compound	system	functional	result
Int-1 on the aqueous F⁻ pathway breaking the Si-N bond of the cluster SiF₃-NHCH₃ (model of SiCN)	3 further explicit waters, etchant at 1 mol/L, associative path; at this point: adduct	ωB97M-V/SMD//B3LYP-D4	Wiberg index of the scissile Si–N bond to the leaving group 0.75; IAO charge on the central Si atom 2.00 e; IAO charge q(N) of the leaving atom -0.87 e
second TS of Si-N bond breaking in the Si₃N₄ model cluster Si(NH₂)F₂-N(SiH₃)₂ by OH⁻ together with N(CH₃)₄⁺ in aqueous solution	3 further explicit waters, etchant at 1 mol/L, its parts already together, associative path; at this point: Si-O forms and 2 H transfers	ωB97M-V/SMD//B3LYP-D4	Wiberg index of the scissile Si–N bond to the leaving group 0.70; IAO charge on the central Si atom 1.87 e; IAO charge q(N) of the leaving atom -1.31 e; Wiberg bond index (WBI) for the incipient Si–O bond 0.07
intermediate in the aqueous cleavage of the Si-N bond of Si(NHSiH3)2(OH)-NHSiH3 (a cluster model of silicon nitride) by H2O2 (keeping its O-O bond)	3 further explicit waters, etchant at 1 mol/L, associative path; at this point: adduct	ωB97M-V/SMD//B3LYP-D4	Wiberg index of the scissile Si–N bond to the leaving group 0.41; IAO charge on the central Si atom 1.73 e; IAO charge q(N) of the leaving atom -0.94 e
the second transition state in the aqueous cleavage of the Si-N bond of SiH(OH)2-NHSiH3 (a cluster model of silicon nitride) by H2F3⁻	3 further explicit waters, etchant at 1 mol/L, associative path; at this point: Si-N breaks	ωB97M-V/SMD//B3LYP-D4	Wiberg index of the scissile Si–N bond to the leaving group 0.23; IAO charge on the central Si atom 1.66 e; IAO charge q(N) of the leaving atom -0.98 e